DFT results

- V2AlGa2 (P1): PET-MAD-S 1.6 (machine-learned potential) energy of mixing from V2Al3 and V2Ga3 in the C2/m structure -7.187 meV/atom